Computed values

Zn2GeS4 (I-42m, no. 121) | r2SCAN, static, by perturbation theory | zero-frequency second-order non-linear optical coefficient d of the powder 15.13 pm/V | largest zero-frequency second-harmonic coefficient d for co-polarized fields 20.67 pm/V
Tc3Pd (P63/mmc, no. 194) | DFT-r2SCAN | net magnetic moment μ 0.00 μB per atom